First-principles data

We ran harmonic transition-state theory on r2SCAN+rVV10//rev-vdW-DF2 on CH2CCHCCH* dissociation into CH2CCHC* + CH* on ScSi(010) with a mixed Sc/Si termination (c < a < b) (remark: the same calculation in rev-vdW-DF2 missed its lab check on barriers) and found that its base-10 logarithm of the forward reaction rate constant in s⁻¹ at 200 °C is 1.6, its base-10 logarithm of the forward reaction rate constant in s⁻¹ at 300 °C is 3.7, its base-10 logarithm of the forward reaction rate constant in s⁻¹ at 400 °C is 5.1, its log10(k_rev/s⁻¹) at 300 °C, per site at unit coverages is 5.7 and its log10 of the reactive sticking coefficient at 300 °C is 0.0.
When the reaction Al(N(CH3)2)* + H* → Al* + HN(CH3)2* on Al-terminated D023-ZrAl3(110) is calculated with harmonic transition-state theory on rev-vdW-DF2 (remark: this method missed its lab check on barriers; the saddle is only one stage's, and another may be higher; DFT didn't follow the whole path), the 200 °C forward rate constant per site at unit coverages, log10(k/s⁻¹) is -2.7, the 300 °C forward rate constant per site at unit coverages, log10(k/s⁻¹) is 0.3, the 400 °C forward rate constant per site at unit coverages, log10(k/s⁻¹) is 2.5 and the log10(k_rev/s⁻¹) at 300 °C, per site at unit coverages is 1.5.
When *SiBr2Cl → *SiBrCl + *Br on Mo5Si3(110) (Si-terminated) is calculated with harmonic transition-state theory on RPBE//rev-vdW-DF2 (remark: the saddle has no imaginary mode on a rigid slab; the saddle is mainly another motion than the bond's breaking), the base-10 logarithm of the forward reaction rate constant in s⁻¹ at 200 °C is 11.6, the base-10 logarithm of the forward reaction rate constant in s⁻¹ at 300 °C is 11.8, the base-10 logarithm of the forward reaction rate constant in s⁻¹ at 400 °C is 11.9 and the log10(k_rev/s⁻¹) at 300 °C, per site at unit coverages is 2.9.
When the dissociation of adsorbed H2 into 2 H adatoms on Ru(0001) with NH preadsorbed at 9.8 nm⁻² (1.02 nm² surface supercell) is calculated with harmonic transition-state theory on optB88-vdW//rev-vdW-DF2 (remark: the same calculation in rev-vdW-DF2 missed its lab check on clean surfaces' barriers; the layer rearranges into a higher form than its reference, and a lower one may exist; getting through the layer probably has a higher barrier), the base-10 logarithm of the forward reaction rate constant in s⁻¹ at 200 °C is 8.9, the base-10 logarithm of the forward reaction rate constant in s⁻¹ at 300 °C is 9.3, the base-10 logarithm of the forward reaction rate constant in s⁻¹ at 400 °C is 9.5, the log10(k_rev/s⁻¹) at 300 °C, per site at unit coverages is 10.4 and the common logarithm of the reaction probability per surface collision from the gas phase at 300 °C, layer blocking not included is -3.1.
When the surface reaction cyclo[CH2CH2CH2CH2CH2CH](ads) → cyclo[CH2CH2CH2CH2CHCH](ads) + H(ads) on Rh(100) is calculated with harmonic transition-state theory on RPBE//rev-vdW-DF2, the base-10 logarithm of the forward reaction rate constant in s⁻¹ at 200 °C is 10.3, the base-10 logarithm of the forward reaction rate constant in s⁻¹ at 300 °C is 10.8, the base-10 logarithm of the forward reaction rate constant in s⁻¹ at 400 °C is 11.1 and the log10(k_rev/s⁻¹) at 300 °C, per site at unit coverages is 7.6.
We ran harmonic transition-state theory on rev-vdW-DF2 on the dissociation of adsorbed CHC(O)CC(O)O into adsorbed CC(O)CC(O)O and H on Ir(100) (remark: this method missed its lab check on barriers) and found that its base-10 logarithm of the forward reaction rate constant in s⁻¹ at 200 °C is 4.2, its base-10 logarithm of the forward reaction rate constant in s⁻¹ at 300 °C is 5.8, its base-10 logarithm of the forward reaction rate constant in s⁻¹ at 400 °C is 6.9 and its log10(k_rev/s⁻¹) at 300 °C, per site at unit coverages is 6.6.
When the reaction SiH2I2* → SiHI2* + H* on Co/Si-terminated CoSi(100) precovered with 1.3 iPr-amd per nm² (1.56 nm² cell, iPr-amd: N,N'-diisopropylacetamidinate) is calculated with harmonic transition-state theory on RPBE//rev-vdW-DF2, the base-10 logarithm of the forward reaction rate constant in s⁻¹ at 200 °C is 11.1, the base-10 logarithm of the forward reaction rate constant in s⁻¹ at 300 °C is 11.5, the base-10 logarithm of the forward reaction rate constant in s⁻¹ at 400 °C is 11.8 and the common logarithm of the reaction probability per surface collision from the gas phase at 300 °C, layer blocking not included is -4.7.
When the reaction Ti(CH3)2Cp2* → Ti(CH2)(CH3)Cp2* + H* on Si-terminated C54-TiSi2(111) precovered with 5.5 I per nm² (1.82 nm² cell) is calculated with harmonic transition-state theory on RPBE//rev-vdW-DF2 (remark: the surface itself rearranges; the layer rearranges into a higher form than its reference, and a lower one may exist; may be too fast, as any rise to the separated fragments isn't counted; the reactant is unbound in this method, so this means little), the base-10 logarithm of the forward reaction rate constant in s⁻¹ at 200 °C is -11.9, the base-10 logarithm of the forward reaction rate constant in s⁻¹ at 300 °C is -7.8 and the base-10 logarithm of the forward reaction rate constant in s⁻¹ at 400 °C is -4.9.
We ran harmonic transition-state theory on optB88-vdW//rev-vdW-DF2 on the elementary step HfBr* → Hf* + Br* on Hf/N-terminated HfN(100) (remark: the same calculation in rev-vdW-DF2 missed its lab check on barriers) and found that its base-10 logarithm of the forward reaction rate constant in s⁻¹ at 200 °C is 6.2, its base-10 logarithm of the forward reaction rate constant in s⁻¹ at 300 °C is 7.3, its base-10 logarithm of the forward reaction rate constant in s⁻¹ at 400 °C is 8.1 and its log10(k_rev/s⁻¹) at 300 °C, per site at unit coverages is 11.4.
When the reaction MoH2Cp2* + H* → MoH2(Cp)* + CpH* on Mo(110) precovered with 4.6 H per nm² (1.75 nm² cell) is calculated with harmonic transition-state theory on optB88-vdW//rev-vdW-DF2 (remark: the same calculation in rev-vdW-DF2 missed its lab check on clean surfaces' barriers; an adsorbate's ring lies on the surface, and has nearly left its metal; the barrier may be too low, as DFT didn't follow the whole path; DFT didn't follow the whole path; may be too fast, as any rise to the separated fragments isn't counted), the 200 °C forward rate constant per site at unit coverages, log10(k/s⁻¹) is 0.4.
When *AlF2I → *AlF2 + *I on Ni2Al3(10-11) (Al-terminated) is calculated with harmonic transition-state theory on r2SCAN+rVV10//rev-vdW-DF2 (remark: the same calculation in rev-vdW-DF2 missed its lab check on barriers), the base-10 logarithm of the forward reaction rate constant in s⁻¹ at 200 °C is 9.3, the base-10 logarithm of the forward reaction rate constant in s⁻¹ at 300 °C is 9.9, the base-10 logarithm of the forward reaction rate constant in s⁻¹ at 400 °C is 10.3, the log10(k_rev/s⁻¹) at 300 °C, per site at unit coverages is 10.1 and the log10 of the reactive sticking coefficient at 300 °C is 0.0.
When dissociation of adsorbed PF into F and P on the mixed Ni/Si-terminated (010) surface of NiSi (cell setting with b < a < c) is calculated with harmonic transition-state theory on r2SCAN+rVV10//rev-vdW-DF2 (remark: the same calculation in rev-vdW-DF2 missed its lab check on barriers), the base-10 logarithm of the forward reaction rate constant in s⁻¹ at 200 °C is 3.3, the base-10 logarithm of the forward reaction rate constant in s⁻¹ at 300 °C is 4.9, the base-10 logarithm of the forward reaction rate constant in s⁻¹ at 400 °C is 6.1 and the log10(k_rev/s⁻¹) at 300 °C, per site at unit coverages is -8.3.
We ran harmonic transition-state theory on RPBE//rev-vdW-DF2 on decomposition of adsorbed Pt(CH2CHCH2)(CH2CHCH) to adsorbed Pt(CH2CHCH2) and adsorbed CH2CHCH on the Pt(111) surface and found that its base-10 logarithm of the forward reaction rate constant in s⁻¹ at 200 °C is 9.0, its base-10 logarithm of the forward reaction rate constant in s⁻¹ at 300 °C is 9.6, its base-10 logarithm of the forward reaction rate constant in s⁻¹ at 400 °C is 10.1 and its log10(k_rev/s⁻¹) at 300 °C, per site at unit coverages is 8.5.
When the reaction Al(N(CH3)2)(Me-amd)* → Al(N(CH3)2)* + Me-amd* on Al/Cu-terminated η2-CuAl(001) (axes b < c < a) (Me-amd: N,N'-dimethylacetamidinate) is calculated with harmonic transition-state theory on optB88-vdW//rev-vdW-DF2 (remark: the same calculation in rev-vdW-DF2 missed its lab check on barriers; the saddle has no imaginary mode on a rigid slab; DFT didn't follow the whole path), the base-10 logarithm of the forward reaction rate constant in s⁻¹ at 200 °C is -1.3, the base-10 logarithm of the forward reaction rate constant in s⁻¹ at 300 °C is 1.1, the base-10 logarithm of the forward reaction rate constant in s⁻¹ at 400 °C is 2.7 and the log10(k_rev/s⁻¹) at 300 °C, per site at unit coverages is -0.5.
When the reaction Pt(CH2CHCH2)2* → Pt(CH2CHCH2)* + CH2CHCH2* on Si-terminated PtSi(011) (axes b < a < c) precovered with 2.5 H per nm² (1.58 nm² cell) is calculated with harmonic transition-state theory on rev-vdW-DF2 (remark: this method missed its lab check on clean surfaces' barriers; the saddle is mainly another motion than the bond's breaking; may be too fast, as any rise to the separated fragments isn't counted), the base-10 logarithm of the forward reaction rate constant in s⁻¹ at 200 °C is 9.3, the base-10 logarithm of the forward reaction rate constant in s⁻¹ at 300 °C is 10.1, the base-10 logarithm of the forward reaction rate constant in s⁻¹ at 400 °C is 10.7 and the common logarithm of the reaction probability per surface collision from the gas phase at 300 °C, layer blocking not included is 0.0.
When the reaction Al(Me-amd)(C2H5)2* → Al(Me-amd)(C2H5)* + C2H5* on Al/Cu-terminated θ-CuAl2(101) (Me-amd: N,N'-dimethylacetamidinate) is calculated with harmonic transition-state theory on r2SCAN+rVV10//rev-vdW-DF2 (remark: the same calculation in rev-vdW-DF2 missed its lab check on barriers), the base-10 logarithm of the forward reaction rate constant in s⁻¹ at 200 °C is 10.4, the base-10 logarithm of the forward reaction rate constant in s⁻¹ at 300 °C is 10.8, the base-10 logarithm of the forward reaction rate constant in s⁻¹ at 400 °C is 11.0, the log10(k_rev/s⁻¹) at 300 °C, per site at unit coverages is 5.7 and the log10 of the reactive sticking coefficient at 300 °C is 0.0.
When the reaction Co(iPr-amd)* + O* → Co* + CH3CH(CH3)NC(CH3)(O)NCH(CH3)CH3* on Co(0001) (iPr-amd: N,N'-diisopropylacetamidinate) is calculated with harmonic transition-state theory on RPBE//rev-vdW-DF2 (remark: the path's real top is probably higher; only an estimate, as no saddle converged), the 200 °C forward rate constant per site at unit coverages, log10(k/s⁻¹) is -12.9, the 300 °C forward rate constant per site at unit coverages, log10(k/s⁻¹) is -8.6, the 400 °C forward rate constant per site at unit coverages, log10(k/s⁻¹) is -5.6 and the log10(k_rev/s⁻¹) at 300 °C, per site at unit coverages is 8.0.
We ran harmonic transition-state theory on optB88-vdW//rev-vdW-DF2 on CH3CCCCH2* → CH3CC* + CH2C* on AlCl-precovered (4.9 nm⁻²) Al/Rh-terminated RhAl(110) (1.01 nm² surface supercell) (remark: the same calculation in rev-vdW-DF2 missed its lab check on clean surfaces' barriers; an adsorbed state may be short-lived) and found that its base-10 logarithm of the forward reaction rate constant in s⁻¹ at 200 °C is 2.6, its base-10 logarithm of the forward reaction rate constant in s⁻¹ at 300 °C is 4.7 and its base-10 logarithm of the forward reaction rate constant in s⁻¹ at 400 °C is 6.2.
We ran harmonic transition-state theory on RPBE//rev-vdW-DF2 on the elementary step SiH2Cl2(ads) → SiHCl2(ads) + H(ads) on CH2CHCH2-precovered (2.9 nm⁻²) δ-Ni2Si(100) with Ni termination, indexed in the b < a < c setting (1.05 nm² surface supercell) (remark: the layer rearranges into a higher form than its reference, and a lower one may exist) and found that its base-10 logarithm of the forward reaction rate constant in s⁻¹ at 200 °C is 11.8, its base-10 logarithm of the forward reaction rate constant in s⁻¹ at 300 °C is 12.2, its base-10 logarithm of the forward reaction rate constant in s⁻¹ at 400 °C is 12.4, its log10(k_rev/s⁻¹) at 300 °C, per site at unit coverages is 13.1 and its common logarithm of the reaction probability per surface collision from the gas phase at 300 °C, layer blocking not included is -4.7.
We ran harmonic transition-state theory on optB88-vdW//rev-vdW-DF2 on the step Al(Me-amd)(C2H5)_ad → Al(Me-amd)_ad + C2H5_ad on the Al/Ru-terminated RuAl(110) slab (Me-amd: N,N'-dimethylacetamidinate) (remark: the same calculation in rev-vdW-DF2 missed its lab check on barriers) and found that its base-10 logarithm of the forward reaction rate constant in s⁻¹ at 200 °C is 10.7, its base-10 logarithm of the forward reaction rate constant in s⁻¹ at 300 °C is 11.2, its base-10 logarithm of the forward reaction rate constant in s⁻¹ at 400 °C is 11.5 and its log10(k_rev/s⁻¹) at 300 °C, per site at unit coverages is 11.2.
When *AlH(CH3) → *Al(CH3) + *H on NiAl(100) (Al-terminated) is calculated with harmonic transition-state theory on rev-vdW-DF2 (remark: this method missed its lab check on barriers), the base-10 logarithm of the forward reaction rate constant in s⁻¹ at 200 °C is 9.7, the base-10 logarithm of the forward reaction rate constant in s⁻¹ at 300 °C is 10.3, the base-10 logarithm of the forward reaction rate constant in s⁻¹ at 400 °C is 10.8 and the log10(k_rev/s⁻¹) at 300 °C, per site at unit coverages is 7.6.
We ran harmonic transition-state theory on optB88-vdW//rev-vdW-DF2 on the reaction Si3H8* → SiH3SiH2SiH2* + H* on Si-terminated tetragonal MoSi2(112) precovered with 1.8 C6H6 per nm² (1.65 nm² cell) (remark: the same calculation in rev-vdW-DF2 missed its lab check on clean surfaces' barriers) and found that its base-10 logarithm of the forward reaction rate constant in s⁻¹ at 200 °C is 3.4, its base-10 logarithm of the forward reaction rate constant in s⁻¹ at 300 °C is 4.8 and its base-10 logarithm of the forward reaction rate constant in s⁻¹ at 400 °C is 5.8.
We ran harmonic transition-state theory on RPBE//rev-vdW-DF2 on scission of surface-bound SiHCH3 into surface-bound CH3 and SiH on the Co/Si termination of CoSi2(110) and found that its base-10 logarithm of the forward reaction rate constant in s⁻¹ at 200 °C is 2.0, its base-10 logarithm of the forward reaction rate constant in s⁻¹ at 300 °C is 3.9, its base-10 logarithm of the forward reaction rate constant in s⁻¹ at 400 °C is 5.2 and its log10(k_rev/s⁻¹) at 300 °C, per site at unit coverages is 4.2.